Calculated properties

Calculations on Ca2Li8AsP3 (space group Pm) with PET-OMat-S (machine-learned potential) yield a V/N of 17.0 Å3/atom.

Calculations on LaNi2GeSb (space group P4/nmm) with PBEsol yield a formation energy from the elements of -0.78 eV per atom.